Calculated properties

Task: estimate the DFT (PBEsol) result for ordered KBr0.5Cl0.5 [P4/mmm].
Answer: effective mass of electrons 0.40 m_e

Task: estimate the DFT (PBE) result for Ca4SO3 [Pm-3m].
Answer: effective mass of electrons 0.52 m_e

Q: What does DFT-LDA give for Al3PAs2 [P3m1]?
A: The effective mass of electrons is 0.32 m_e.

Task: estimate the mBJ result for ZnSiN2 [R-3m] (+1.6% biaxial strain in the (0001) plane) (remark: doubtful).
Answer: effective mass of electrons 0.45 m_e